Electrons in Zn4O3S (space group I-42m) was studied in r²SCAN with spin–orbit coupling, where its thermopower at 900 K for a doping level of 1e+18 cm⁻³ equals -426 uV/K, its thermopower at 900 K for a doping level of 1e+19 cm⁻³ equals -236 uV/K and its thermopower at 900 K for a doping level of 1e+20 cm⁻³ equals -88 uV/K.

Electrons as charge carriers in K2NiF4-type dicalcium silicate (space group I4/mmm, #139) was studied in r²SCAN with spin–orbit coupling, where its thermopower at 900 K for a doping level of 1e+18 cm⁻³ equals -578 uV/K, its thermopower at 900 K for a doping level of 1e+19 cm⁻³ equals -380 uV/K, its thermopower at 900 K for a doping level of 1e+20 cm⁻³ equals -192 uV/K and its thermopower at 900 K for a doping level of 1e+21 cm⁻³ equals -57 uV/K.

Electrons in CuGeSiP3 (space group Cm) was studied in r²SCAN with spin–orbit coupling (remark: The undoped crystal's own electrons and holes change the coefficient by 10 μV/K or more up to 10²⁰ per cm³ at 300 K, up to 10²⁰ at 600 K and up to 10²⁰ at 900 K, and the second set's often at heavier doping and lower temperature too. Those values hang on the overlap, and on giving electrons and holes the same relaxation time. r2SCAN can close a real gap. HSE06 gives these bands a gap of 0.37 eV), where its thermopower at 900 K for a doping level of 1e+18 cm⁻³ equals -40 uV/K, its thermopower at 900 K for a doping level of 1e+19 cm⁻³ equals -45 uV/K, its thermopower at 900 K for a doping level of 1e+20 cm⁻³ equals -82 uV/K and its thermopower at 900 K for a doping level of 1e+21 cm⁻³ equals -110 uV/K.

Within r²SCAN with spin–orbit coupling, electrons as charge carriers in triclinic Ti<sub>3</sub>TeO<sub>8</sub> (space group P1, #1) is found to have a thermopower at 900 K for a doping level of 1e+18 cm⁻³ of -824 uV/K, a thermopower at 900 K for a doping level of 1e+19 cm⁻³ of -626 uV/K, a thermopower at 900 K for a doping level of 1e+20 cm⁻³ of -427 uV/K and a thermopower at 900 K for a doping level of 1e+21 cm⁻³ of -229 uV/K.